First-principles data

r2SCAN+U shifted to the HSE06 gap run on VCoMg6O8 [P4/mmm, #123] finished: real part of the refractive index at 589 nm with the electric field perpendicular to c = 1.84, n (E ∥ c, λ = 589 nm) = 2.09
r2SCAN+rVV10 shifted to the HSE06 gap run on Sr6Te5 [C2/m, #12] finished: refractive index along the b axis at 589 nm = 1.95, n at 589 nm along the indicatrix axis 31° from the crystallographic c axis = 2.16, refractive index n at 12° from [100] (λ = 589 nm) = 2.45
r2SCAN+rVV10 shifted to the HSE06 gap run on Rb2TiSb2Se6 [C2/m] finished: n (E ∥ a, λ = 589 nm) = 1.58, refractive index along the b axis at 589 nm = 1.59, n(589 nm, E ⊥ ab) = 2.86
r2SCAN+U shifted to the HSE06 gap run on MnNiP2O7 [C2, #5] finished: n at 589 nm along the indicatrix axis 25° from the crystallographic c axis = 1.71, refractive index n at 38° from [100] (λ = 589 nm) = 1.73, refractive index along the b axis at 589 nm = 1.74
r2SCAN+rVV10 shifted to the HSE06 gap run on Cs3BP2 [C2/c, #15] finished: n at 589 nm along the indicatrix axis 51° from the crystallographic c axis = 2.13, refractive index along the b axis at 589 nm = 2.14, refractive index n at 31° from [100] (λ = 589 nm) = 2.96
r2SCAN+rVV10 shifted to the HSE06 gap run on Rh2Se2BrCl [Cm] finished: index of refraction at 589 nm approximately perpendicular to the bc-plane = 3.46, refractive index along the b axis at 589 nm = 3.87, n at 589 nm along the indicatrix axis 10° from the crystallographic c axis = 3.94
r2SCAN+rVV10 shifted to the HSE06 gap run on PdRbCsI4 [Pmmm, #47] finished: n (E ∥ a, λ = 589 nm) = 1.75, refractive index along the b axis at 589 nm = 2.23, n (E ∥ c, λ = 589 nm) = 2.18
r2SCAN+U shifted to the HSE06 gap run on Ti2O3 [Cc] finished: n at 589 nm along the indicatrix axis 32° from the crystallographic c axis = 2.70, refractive index at 589 nm in a direction 3° from the b axis = 2.98, refractive index n at 31° from [100] (λ = 589 nm) = 3.03
r2SCAN+rVV10 shifted to the HSE06 gap run on MgBr2·2H2O [C2/m, #12] finished: n at 589 nm along the indicatrix axis 38° from the crystallographic c axis = 1.67, refractive index along the b axis at 589 nm = 1.68, refractive index n at 47° from [100] (λ = 589 nm) = 1.75
r2SCAN shifted to the HSE06 gap run on Ag5CeRa2S6 [C2/m, #12] finished: refractive index n at 32° from [100] (λ = 589 nm) = 2.43, refractive index along the b axis at 589 nm = 2.45, n at 589 nm along the indicatrix axis 36° from the crystallographic c axis = 2.51
r2SCAN+rVV10 shifted to the HSE06 gap run on InAsSe [Pnma, #62] finished: n (E ∥ a, λ = 589 nm) = 3.57, refractive index along the b axis at 589 nm = 3.77, n (E ∥ c, λ = 589 nm) = 3.12
r2SCAN shifted to the HSE06 gap run on cadmium chromate (CdCrO4) [C2/m, #12] finished: refractive index n at 31° from [100] (λ = 589 nm) = 2.14, refractive index along the b axis at 589 nm = 2.18, n at 589 nm along the indicatrix axis 43° from the crystallographic c axis = 2.20